{"compound": "wurtzite AlN", "space_group": "P63mc", "system": "pair made of a calcium substitutional on aluminum and a carbon substitutional on nitrogen, charge 0, atom: Ca with 4 N at 2.20 to 2.89 Å and 1 C at 2.22 Å, part of the defect", "method": "r2SCAN meta-GGA", "Ca Bader charge q (ground state) [e]": 1.38}
{"compound": "N1 Ta1", "space_group": "P-62m", "system": "calcium substitutional on tantalum, most stable of the symmetry-inequivalent sites", "method": "r2SCAN meta-GGA", "q_Bader(Ca) [e]": 1.29, "μ(Ca) [μ_B]": 0, "V_rel [Å^3]": 4.6, "nearest Ca–N separation [Å]": 2.27, "nearest Ca–Ta separation [Å]": 2.90}
{"compound": "Al1 Ru1", "space_group": "Pm-3m", "system": "calcium diffusion via vacancies, substitutional on the Al site, paired with V_Al", "method": "r2SCAN meta-GGA", "Bader atomic charge of calcium in the transition-state configuration [e]": 1.14, "magnetic moment of Ca at the transition state [μ_B]": 0, "relaxation volume at the saddle point [Å^3]": 12.3, "shortest Ca-Ru interatomic distance at the saddle point [Å]": 2.68, "shortest Ca-Al interatomic distance at the saddle point [Å]": 2.99}
{"compound": "N3 Ta4", "space_group": "I4/mmm", "system": "calcium substitutional on tantalum, B1-derived structure with ordered vacancies, energetically preferred inequivalent site", "method": "r2SCAN meta-GGA", "q_Bader(Ca) [e]": 1.28, "μ(Ca) [μ_B]": 0, "V_rel [Å^3]": 4.6, "nearest Ca–N separation [Å]": 2.27}
{"compound": "an extra Ca atom in borosilicate glass with four B to 15 Si", "system": "charge 0, mean over cells' lowest sites", "method": "r2SCAN meta-GGA", "remark": "the glass is a bond-switching model", "QTAIM charge of Ca [e]": 1.65, "total magnetic moment [μ_B]": 0.0}
{"compound": "baddeleyite-type HfO2", "system": "pair made of a tin substitutional on hafnium and a calcium substitutional on hafnium, charge -2, atom: Ca with 7 O at 2.21 to 2.43 Å, part of the defect", "method": "r2SCAN meta-GGA", "Ca Bader charge q (ground state) [e]": 1.57}
{"compound": "C2 Si1 Ti3", "space_group": "P63/mmc", "system": "calcium substitutional on titanium, most stable of the symmetry-inequivalent sites", "method": "r2SCAN meta-GGA", "q_Bader(Ca) [e]": 1.30, "μ(Ca) [μ_B]": 0, "V_rel [Å^3]": 12.4, "nearest Ca–C separation [Å]": 2.44, "nearest Ca–Si separation [Å]": 2.89, "nearest Ca–Ti separation [Å]": 3.14}
{"compound": "single Ca atom on suspended single-layer 1T-HfSe2 with one V_Se in the top face", "system": "adsorbed state for incidence from below", "method": "r2SCAN+rVV10", "QTAIM charge of Ca [e]": 1.49, "m_Hirshfeld(Ca) [μ_B]": 0.03, "total magnetic moment [μ_B]": 2, "minimum Ca–Se separation [Å]": 2.69}